| Formula | Space group | Method | Remark | ΔE_f [eV atom⁻¹] |
|---|---|---|---|---|
| CaCuAuGeS4 | C2 | DFT-PBEsol | - | -0.70 |
| RbY2TlSe4 | P-6m2 | MACE-MPA-0 (machine-learned potential) | - | -1.58 |
| NbCu2Al | P63/mmc | RPA@r2SCAN | - | -0.09 |
| CoRhAs2 | P21/m | mBEEF | - | -0.47 |
| SnPtO4 | P2/m | WC | - | -1.10 |
| Cd2AlBiO6 | R3 | DFT-PBEsol | - | -1.51 |
| Y2ScInN4 | I-4m2 | TPSS | doubtful: it includes the strain energy of another functional's geometry | -1.31 |
| VMoTaO6 | P42nm | DFT-PBEsol | not the ground state; doubtful | -2.42 |
| Rh4PtNi | Pm | hybrid DFT (HSE06) | doubtful: it includes the strain energy of another functional's geometry | -0.10 |
| LiMnO4 (lithium permanganate) | Cmcm | DFT (LDA) | doubtful: it includes the strain energy of another functional's geometry | -1.72 |
| Mn2STe | I-42d | DFT (r2SCAN) | not the ground state | -0.79 |
| ZnGa2GeO6 | P-3m1 | DFT (LDA) | doubtful: it includes the strain energy of another functional's geometry | -1.92 |